B2GP-PLYP-D3(BJ)//ωB97X-D3(BJ) predicts that the removal of NiPr2 from gaseous BH2(NiPr2) to leave BH2 (remark: not checked against measurements) has a bond dissociation energy at 0 K of 5.52 eV. ωB97M-V//ωB97X-D3(BJ) predicts that the gas-phase dissociation Sb(SMe)3 → Sb(SMe)2 + SMe (remark: not checked against measurements) has a bond dissociation energy at 0 K of 2.41 eV.